DFT results

[r²SCAN+rVV10] AlTe monolayer with the GaSe structure on polar monolayer In2S3 with the α-In2Se3 structure, GaSe-structured AlTe on the sixfold side of the polar layer, 1×1 on 1×1 cells, polar layer strained to fit, its dipole pointing away from AlTe (remark: not checked against measurements; rough, as the gap is nearly or fully closed): E_VBM relative to the top-surface vacuum level, at k = Γ + 0.27(K − Γ) = -5.412 eV, contribution of layer 1 from the bottom to the valence band maximum = 12 %, contribution of layer 2 from the bottom to the valence band maximum = 88 %, zone-center conduction-band minimum (CBM) measured from the upper-surface vacuum level = -5.329 eV, layer 1 character of the conduction-band minimum (bottom layer = 1) = 55 %, layer 2 character of the conduction-band minimum (bottom layer = 1) = 45 %
[r²SCAN+rVV10] monolayer WS2 on a polar monolayer of α-In2Se3, √7×√7 on 2×2 cells, rotated by 19°, the polar layer strained to fit, the polar layer's dipole away from WS2, which lies on its sixfold side (remark: not checked against measurements): minus the ionisation energy measured to the vacuum above, at K in the supercell's folded Brillouin zone = -5.954 eV, contribution of layer 1 from the bottom to the valence band maximum = 0.00 %, contribution of layer 2 from the bottom to the valence band maximum = 100 %, energy of the conduction band bottom at the supercell zone center relative to the top-side vacuum = -5.608 eV, layer 1 character of the conduction-band minimum (bottom layer = 1) = 75 %, layer 2 character of the conduction-band minimum (bottom layer = 1) = 25 %